First-principles data

Calculations on the (101) Ti₃MoRu₂ surface (space group P4/mmm, #123) (thickness t = 11.6 Å) with r2SCAN yield a density of states N(E) averaged over approximately EF ± 0.2 eV of 0.604 states/eV per atom.
With MS-PBEl, we obtain for the (11-20) surface of PtAuAg2 (space group P-6m2) (7.0 Å film) a density of states N(E) averaged over approximately EF ± 0.2 eV of 0.390 states/eV per atom.
With PBEsol, we obtain for the (112̄0) Ti₂In surface (space group P6₃/mmc, #194) (thickness t = 4.7 Å) a density of states N(E) averaged over approximately EF ± 0.2 eV of 2.277 states/eV per atom.
Calculations on a freestanding sheet of Hf₂Ti₂Se₅Te₃ (space group Pm, #6) (3 monolayers) with vdW-DF-cx yield a density of states N(E) averaged over approximately EF ± 0.2 eV of 0.318 states/eV per atom.